Computed values

DFT-LDA run on Ge₄S₇O (space group Cm, monoclinic) finished: calculated E_gap = 0.3 eV
r2SCAN+rVV10 run on TiRuIrIn (space group F-43m, cubic) finished: calculated E_gap = 0.0 eV
DD-PBE0 run on C₂BrNO (space group P-1, triclinic), under 4.5 GPa pressure finished: calculated E_gap = 5.0 eV
DD-PBE0 run on BiTaO₄ (space group I4₁/amd, tetragonal) finished: calculated E_gap = 4.4 eV [measured: BiTaO4 (phase not stated): band gap 2.7 eV]
HSE run on RbLiCd₃O₄ (space group Cm, monoclinic), +1% [010] uniaxial strain, lateral dimensions fixed finished: calculated E_gap = 2.1 eV
DFT-LDA run on Y₃PSe₂ (space group C2/m, monoclinic) finished: calculated E_gap = 0.0 eV
HSE run on MoB (space group I4₁/amd, tetragonal), +2.25% shear, axes [110] and [001] finished: calculated E_gap = 0.0 eV [measured: unstrained MoB (α, I41/amd): band gap 0 eV (metallic, no gap)]
PBEsol+U run on Ca2SnO4 (space group I4/mmm) finished: calculated E_gap = 2.9 eV [measured: Ca2SnO4 (Pbam): band gap 5.05 eV]
SCAN0 run on Rb₄SiCN₄ (space group C2/m, monoclinic) finished: calculated E_gap = 3.2 eV
HSE run on CaAuHg₃ (space group I4mm, tetragonal) finished: calculated E_gap = 0.0 eV
DD-RSH-CAM run on Ga₄Se₃S₅ (space group P1, triclinic), +2.4% biaxial strain in (001), no Poisson relaxation finished: calculated E_gap = 2.2 eV
rev-vdW-DF2 run on Ti₂RhN (space group R-3m, rhombohedral) finished: calculated E_gap = 0.0 eV